DFT results

crystal, symmetry, functional, formation energy [eV atom⁻¹]
monoclinic Ca2Te3O8, "C2/c, No. 15", r2SCAN meta-GGA, -1.89
triclinic Ca(HSeO3)2·H2O, "P-1, No. 2", r2SCAN meta-GGA, -1.35
monoclinic Ba3(SeO3)2Br2, "C2/c, No. 15", r2SCAN meta-GGA, -2.18
hexagonal Sr2Au2SbP, "P-6m2, No. 187", r²SCAN+rVV10, -0.97
tetragonal KLiPa2Se5, "I4/mcm, No. 140", r²SCAN+rVV10, -1.62
hexagonal Zr6CuBi2, "P-62m, No. 189", r2SCAN meta-GGA, -0.37
monoclinic Sr2CeNpS6, "P21/c, No. 14", r²SCAN+rVV10, -2.14
Cs(NH3)2Cl, C2/c, r²SCAN+rVV10, -0.73
HfTaMo14, Cmmm, r2SCAN meta-GGA, -0.05
orthorhombic Fe2Ni5Si, "Pbam, No. 55", r2SCAN meta-GGA, -0.19
MgNbRh2, Fm-3m, r2SCAN meta-GGA, -0.54
rhombohedral Sc4IrZnGa2, "R-3m, No. 166", r2SCAN meta-GGA, -0.72
orthorhombic Sc3PtGaAl2Ge2, "Amm2, No. 38", r2SCAN meta-GGA, -0.92
Yb2Pt(BO3)2, P-1, r2SCAN meta-GGA, -2.58
tetragonal Ce2PuO4Te, "P4/mmm, No. 123", r²SCAN+U, -3.42
Y2MgCu2, C2/c, r2SCAN meta-GGA, -0.18
rhombohedral Cs3CeAc3Te8, "R-3m, No. 166", r²SCAN+rVV10, -1.66
tetragonal Ca2Rh5Ga2Ge, "P4/mbm, No. 127", r2SCAN meta-GGA, -0.65
monoclinic Hf2TiNi2Pd2As4, "Pm, No. 6", r2SCAN meta-GGA, -0.77
cubic Sc4Ir7Sn6, "Im-3m, No. 229", r2SCAN meta-GGA, -0.69
monoclinic KCuPuSe2S, "P21/m, No. 11", r²SCAN+rVV10, -1.35
monoclinic C13H13Cl2NO, "P21, No. 4", r²SCAN+rVV10, -0.06
monoclinic Cr5Te6Se2, "C2/m, No. 12", r2SCAN meta-GGA, -0.51
orthorhombic Sc5Rh6Al, "Immm, No. 71", r2SCAN meta-GGA, -1.09